Simulation summary

| Crystal | System | Theory | Remark | Effective charge from the dipole moment per metal atom divided by its polar displacement [e] |
|---|---|---|---|---|
| single-layer SnS-type SnSiS2 with upper Si/S and lower Sn/S atoms | polar initial guess, then relaxed | r2SCAN+rVV10 | not checked against measurements; another form is lower than the polar one | 3.9 |
| SnS-type PbSnSSe monolayer with Sn and S on top and Pb and Se on the bottom | polar initial guess, then relaxed | r2SCAN | not checked against measurements | 4.3 |
| SnS-type Janus monolayer Sn2STe having Sn–S atoms on the top face and Sn–Te atoms on the bottom face | polar initial guess, then relaxed | LDA | not checked against measurements | 4.9 |
| SnS-type SnSiSSe monolayer with Si and Se on top and Sn and S on the bottom | polar initial guess, then relaxed | PBEsol | not checked against measurements; another form is lower than the polar one | 5.3 |